SiC in F4̄3m, Nb substituting for Si at the C core of a 90° Shockley partial, Burgers vector 1/6⟨112⟩, line along ⟨110⟩, glide plane (111), core structure: glide set, with the double-period reconstruction, one defect per 12.3 Å of line by r²SCAN (remark: this method missed its lab check in Si) -> dislocation binding energy of the defect with charge +1, positive if attractive 0.98 eV
Si in Fd3̄m, substitutional Mn on the Si site at the 90° Shockley partial dislocation, Burgers vector 1/6⟨112⟩, line along ⟨110⟩, glide plane (111), core structure: glide set, with the double-period reconstruction, one defect per 15.4 Å of line by dielectric-dependent r²SCAN hybrid on r²SCAN geometries (remark: the same calculation in r2SCAN missed its lab check) -> defect–dislocation binding energy at midgap EF, q = -1 at the core and q = 0 in the bulk, positive for attraction 1.15 eV
GaAs in F-43m, Fe on Ga's site at the As core of the Lomer edge dislocation, Burgers vector 1/2⟨110⟩, line along ⟨110⟩, glide plane (001), core structure: 5/7 ring, one defect per 16.0 Å of line by r²SCAN (remark: this method missed its lab check in Si; may be much too strong, as the cell's other dislocations add to the shear; the clean dislocation would itself be charged; includes the potential of a charged line, which depends on the cell; the crystal between the cell's cores is strongly sheared) -> dislocation binding energy of the defect with charge -1, positive if attractive 0.77 eV